1.3×10²¹ cm⁻³ Te-doped SiC (polytype 4H, P63mc, Si-site dopant fraction 2.78%), ordered array of neutral impurities on quasi-cubic (k) sites, 4 nearest-neighbor C, pure host's r2SCAN lattice, local symmetry C_1h, spin-orbit coupling neglected
functional: r2SCAN
remark: not checked against measurements; another form is close in energy, and other methods may prefer it; the conduction band edge is ill-defined
shift on doping of the lowest level into which the conduction band edge splits: -0.821 eV
spectral weight of the lowest level into which the conduction band edge splits: 39 %
shift on doping of the second-lowest level into which the conduction band edge splits: 0.244 eV
spectral weight of the second-lowest level into which the conduction band edge splits: 49 %

w-Al₀.₆₇Sc₀.₃₃N:B with B at 2.08% of cation sites, σ = 0, single SQS configuration, Al₃₁Sc₁₆BN₄₈
functional: HSE06
static permittivity perpendicular to c (at fixed strain): 9.34
static permittivity along c (at fixed strain): 13.60

germanium-doped Hf₀.₅Zr₀.₅O₂, orthorhombic, space group Pbcn (No. 60), 3.12% cation-site doping, σ = 0, single SQS configuration, Zr₁₆Hf₁₅GeO₆₄
functional: HSE06 on r2SCAN+rVV10 geometries
remark: not checked against measurements
highest filled level relative to the polar Pca21 phase's (aligned at the anions): -0.38 eV
lowest empty level relative to the polar Pca21 phase's (aligned at the anions): -0.12 eV

(111)-oriented CoSi₂ with a bare surface ending in the atomic planes Si, Co, Si, N atom (bonded to 2 C and Zr) of intact adsorbed Zr(NMe2)4, surface coverage 0.91 nm⁻²
functional: PBEsol ΔSCF on r2SCAN+rVV10 geometries
remark: its lab check passed, but had no case like this; the hole is probably overscreened in this small cell
core-level N 1s binding energy (from the Fermi level, calibrated to one measured line): 398.26 eV

CH2CCH2 adsorbed on Pt(111)
functional: optB88-vdW//rev-vdW-DF2
remark: the same calculation in rev-vdW-DF2 missed its lab check on binding energies
harmonic free energy of adsorption at 10 Pa (200 °C): -0.90 eV
harmonic free energy of adsorption at 10 Pa (300 °C): -0.62 eV
harmonic free energy of adsorption at 10 Pa (400 °C): -0.35 eV

CdMo6S8 in R-3, r2SCAN structure
functional: r2SCAN + Boltzmann transport with a constant mean free path
remark: not checked against measurements
transverse orbital magnetoresistance Δρ/ρ (averaged over three axes, with field times mean free path at 100 T nm): 1.4 %
transverse orbital magnetoresistance Δρ/ρ (averaged over three axes, with field times mean free path at 1000 T nm): 35 %
longitudinal orbital magnetoresistance Δρ/ρ (averaged over three axes, with field times mean free path at 100 T nm): 0.99 %
longitudinal orbital magnetoresistance Δρ/ρ (averaged over three axes, with field times mean free path at 1000 T nm): 23 %

reaction Mo(C2H5)Cp2Cl* → Mo(C2H4)Cp2Cl* + H* on Mo(110)
functional: RPBE//rev-vdW-DF2
remark: the barrier may be far too high, as the path may not begin at the reactant's lowest pose; only an estimate, as no saddle converged
activation barrier from the adsorbed reactant: 0.64 eV

SiH₄ adsorbed on Ru(0001)-(2×2)-O with 0.25 ML O in hcp hollows, coverage 0.99 per nm², reacted: split into SiH2 (on Ru) and 2 × H (on Ru), 2 Si-H bonds opened
functional: r2SCAN+rVV10
net Bader charge on the adsorbate's original atoms: 0.23 e
work function change on adsorption: -0.28 eV

the gas-phase dissociative ionization e⁻ + CF3CO → CF3 + CO⁺ + 2 e⁻, parent molecule: trifluoroacetyl radical
functional: PBE0-D3(BJ)//ωB97X-D3(BJ)
remark: not checked against measurements
thermochemical threshold energy at 0 K: 14.44 eV

gas-phase reaction MoOF4 + cyclo[OSiH2OSiH2OSiH2] → MoO(OSiH2OSiH2OSiH2F)F3, second reactant: a molecular model of a siloxane ring of three Si; surface modeled: silica
functional: PBE0-D3(BJ)//ωB97X-D3(BJ)
remark: not checked against measurements; the new group bends back onto the metal, which a surface may not allow
reaction enthalpy at 298 K: -79.6 kJ/mol

OCH₂CF₃⁻(g) → CF₃CHO⁻(g) + H(g), parent molecule: 2,2,2-trifluoroethoxyl radical
functional: ωB97M-V//ωB97X-D3(BJ)
remark: not checked against measurements
dissociation energy at 0 K: 3.02 eV

ALD surface step BH₃* + Cl* → BH₂* + HCl* on Rh(111) with 6.0 nm⁻² of preadsorbed Cl, slab cell with a surface area of 1.01 nm²
functional: harmonic transition-state theory on rev-vdW-DF2
remark: this method missed its lab check on clean surfaces' barriers; the barrier may be too high, as the path starts above the reactants' lowest state; the layer rearranges into a higher form than its reference, and a lower one may exist; only an estimate, as no saddle converged
log10 of the forward rate constant in s⁻¹ (200 °C, per site at unit coverages): 1.7
log10 of the forward rate constant in s⁻¹ (300 °C, per site at unit coverages): 3.7
log10 of the forward rate constant in s⁻¹ (400 °C, per site at unit coverages): 5.1
log10 of the backward rate constant in s⁻¹ (300 °C, per site at unit coverages): 5.8

splitting of chemisorbed CH₃CH₂CH₂ into adsorbed CH₃CHCH₂ and a hydrogen adatom on Al-terminated θ-CuAl₂(001)
functional: harmonic transition-state theory on r2SCAN+rVV10//rev-vdW-DF2
remark: the same calculation in rev-vdW-DF2 missed its lab check on barriers
log10 of the forward rate constant in s⁻¹ (200 °C): 2.0
log10 of the forward rate constant in s⁻¹ (300 °C): 3.9
log10 of the forward rate constant in s⁻¹ (400 °C): 5.3
log10 of the backward rate constant in s⁻¹ (300 °C, per site at unit coverages): 4.4

dicobalt hexacarbonyl tert-butylacetylene adsorbed on Si(100)-(2×1), with one OH and one H on each dimer, and every OH on the same side of the row, molecular adsorbate, areal density 0.42 nm⁻²
functional: rev-vdW-DF2//r2SCAN+rVV10
remark: not checked against measurements
adsorption energy (negative if bound): -0.70 eV

the gas-phase protolysis Mo(N(CH3)2)4 + HCl → Mo(N(CH3)2)3Cl + HN(CH3)2
functional: transition-state theory with Eckart tunneling on PBE0-D3(BJ)//ωB97X-D3(BJ)
remark: the same calculation in ωB97M-V missed its lab check on rates; overstated, as the saddle lies below the reactants
log10 of the rate constant in cm³ molecule⁻¹ s⁻¹ (100 °C, high-pressure limit): -10.9
log10 of the rate constant in cm³ molecule⁻¹ s⁻¹ (200 °C, high-pressure limit): -11.1
log10 of the rate constant in cm³ molecule⁻¹ s⁻¹ (300 °C, high-pressure limit): -11.2
log10 of the rate constant in cm³ molecule⁻¹ s⁻¹ (400 °C, high-pressure limit): -11.2

aluminium nitride, substitutional Ge impurity at the N site (GeN), charge 0, spin 1/2, about C1 symmetry, nucleus: Al with 4 N at 1.87 to 1.90 Å, 4.83 Å from the atom with the most spin
functional: HSE06
remark: the sign means little, as η is near 1
quadrupole coupling eQVzz/h of ²⁷Al: 2.22 MHz
field-gradient asymmetry η: 0.94

gas-phase reaction [Ga(NMe2)]2 → 2 Ga(NMe2)
functional: a collision-limit estimate on ωB97M(2)//PBE0-D3(BJ)
remark: not checked against measurements
log10 of an upper bound on the high-pressure rate constant in s⁻¹ (200 °C): 9.0
log10 of an upper bound on the high-pressure rate constant in s⁻¹ (300 °C): 10.6
log10 of an upper bound on the high-pressure rate constant in s⁻¹ (400 °C): 11.7

InGaZnO₄ in a low-density amorphous state at 5.24 g/cm³, In atom (bonded to 6 O; 3.89 Å from the defect) at interstitial H (charge -1; as a hydroxyl; nearest metals Zn at 2.7 Å, In at 2.8 Å, Ga at 2.8 Å, In at 3.0 Å and Zn at 3.1 Å)
functional: r2SCAN
remark: not checked against measurements; a learned potential made the glass; metals trap two of the electrons, and in HSE06 such forms are almost never as stable as charge +1; includes a lasting rearrangement of the glass; without the cell's charged background, about 0.2 eV higher per unit of positive charge; with the core hole its sign may differ
initial-state In 1s binding-energy shift (relative to its element's mean in the defect-free film): 0.10 eV
initial-state In 1s binding-energy shift (relative to the same atom without the defect): -0.02 eV

reaction Al(dmap)Cl2* → Al(dmap)Cl* + Cl* on Al/Ni-terminated NiAl(110), dmap: 1-dimethylamino-2-propoxide
functional: rev-vdW-DF2
remark: this method missed its lab check; an adsorbate has partly split; the saddle has no imaginary mode on a rigid slab; the top lies below the separated reactants or products
activation barrier from the adsorbed reactant: 0.04 eV

bare TiN(100) surface, reaction Ru(EtCp)2 → C14H17Ru* + H* (by C-H scission, on the surface's metal atoms; Ru(EtCp)2 = bis(ethylcyclopentadienyl)ruthenium) at a full inhibitor layer of butanethiol (bound by BuSH → C4H9S* + ½ H2; 5.6 per nm²), less one molecule per cell,, in-plane cell area 1.78 nm²
functional: optB88-vdW//r2SCAN+rVV10
remark: not checked against measurements; from a constrained structure, not a true saddle; the inhibitors move aside, over an unknown barrier; the reference layer relaxed to a lower form
transition-state energy (relative to the separated reactants): 2.15 eV
activation barrier (from the adsorbed state): 2.98 eV
shift of the transition-state energy by the inhibitor (inhibited less uninhibited surface, each at its best site): 1.93 eV

amorphous In-Ga-Zn oxide (In:Ga:Zn = 1:2:1), O atom (bonded to 2 In and 2 Ga; 3.96 Å from the defect) at interstitial H (charge -1; as a hydroxyl; nearest metals Ga at 2.4 Å, In at 2.5 Å, Ga at 2.8 Å, Ga at 2.9 Å and In at 3.0 Å)
functional: LAK on r2SCAN geometries
remark: such values missed their lab check; a learned potential made the glass; it may ionize in a larger cell; metals trap two of the electrons, and in HSE06 such forms are almost never as stable as charge +1; includes a lasting rearrangement of the glass
quadrupole coupling C_Q of ¹⁷O: 3.07 MHz

second intermediate in the aqueous cleavage of the P-O bond of PO(OH)2-OPO(OH)2 (a cluster model of phosphosilicate glass) by HF2⁻, 3 further explicit waters, etchant at 1 mol/L, associative path; at this point: adduct
functional: B3LYP-D4/C-PCM
P-O distance (bond to the leaving group): 1.776 Å
P-F distance (new bond): 1.655 Å
angle between the new bond and the bond to the leaving group: 178 degrees

Si cluster model SiH(SiH₃)F-SiH₃ undergoing Si-Si oxidation by aqueous peroxyacetic acid, 3 additional explicit water molecules, 1 M etchant, stepwise oxidation
functional: ωB97M-V/SMD//B3LYP-D4
remark: this method missed its lab check
Gibbs energy barrier at 25 °C (largest rise from the reactants or any minimum reached first): 76.3 kJ/mol
log10 of the Eyring rate per bond in s⁻¹ (25 °C, 1 mol/L of etchant): -0.6
log10 of the second-order Eyring rate constant per bond in L mol⁻¹ s⁻¹ (25 °C, dilute limit): -0.6

amorphous In-Zn oxide (In:Zn = 1:1), Zn atom (bonded to 4 O; 2.76 Å from the defect) at interstitial H (charge -1; as H on metal; nearest metals In at 2.0 Å, In at 2.0 Å, Zn at 2.8 Å, In at 2.9 Å and In at 3.8 Å)
functional: r2SCAN
remark: not checked against measurements; a learned potential made the glass; usually not the lowest form at this charge; without the cell's charged background, about 0.2 eV higher per unit of positive charge; with the core hole its sign may differ
initial-state Zn 1s binding-energy shift (relative to its element's mean in the defect-free film): 0.19 eV
initial-state Zn 1s binding-energy shift (relative to the same atom without the defect): -0.08 eV